First-principles data

Calculations on amorphous HfO₂ with F (rearranged, 3.3 O replaced per nm², 2 F added per O removed) (1.20 nm² supercell) with r2SCAN+rVV10 (remark: a rebuilt layer, which a real surface needn't reach; one patch of a glass that a learned potential made; the slab may be too thin) yield an energy of the highest occupied electronic state in the slab's upper half, with the vacuum level at zero of -8.93 eV and a conduction band edge of the slab's upper half on the absolute (vacuum) scale of -3.75 eV.
With r2SCAN+rVV10, we obtain for bare AlN(10-10) following fluorine adsorption, 8.6 × 10¹⁴ cm⁻² F added (0.93 nm² supercell) (remark: a rebuilt layer, which a real surface needn't reach) an energy of the highest occupied electronic state in the slab's upper half, with the vacuum level at zero of -6.88 eV and a conduction band edge of the slab's upper half on the absolute (vacuum) scale of -3.06 eV.
Calculations on a rearranged form of bare β-Ga2O3(010), after replacing 2.9 O per nm² by S (1.37 nm² supercell) with r2SCAN+rVV10 yield an energy of the highest occupied electronic state in the slab's upper half, with the vacuum level at zero of -6.94 eV and a conduction band edge of the slab's upper half on the absolute (vacuum) scale of -4.49 eV.
With r2SCAN+rVV10, we obtain for the β-Si₃N₄ (0001) facet capped with 6.0 F and 6.0 NH per nm² and further modified by swapping out single N atoms for 3 F each at a density of 2.0 swaps per nm² (1.50 nm² supercell) (remark: a rebuilt layer, which a real surface needn't reach) an energy of the highest occupied electronic state in the slab's upper half, with the vacuum level at zero of -6.83 eV and a conduction band edge of the slab's upper half on the absolute (vacuum) scale of -1.46 eV.
With HSE06//r2SCAN+rVV10, we obtain for α-Al₂O₃(0001) (initially bare) at a coverage of 10.2 HF/nm² (1.37 nm² supercell) (remark: a rebuilt layer, which a real surface needn't reach) an energy of the highest occupied electronic state in the slab's upper half, with the vacuum level at zero of -8.54 eV and a conduction band edge of the slab's upper half on the absolute (vacuum) scale of -1.74 eV.
With r2SCAN+rVV10, we obtain for α-cristobalite SiO2(101) with 4.9 F per nm², after adsorbing 0.6 HF per nm² (1.63 nm² cell) (remark: a rebuilt layer, which a real surface needn't reach) an energy of the highest occupied electronic state in the slab's upper half, with the vacuum level at zero of -9.02 eV and a conduction band edge of the slab's upper half on the absolute (vacuum) scale of -2.09 eV.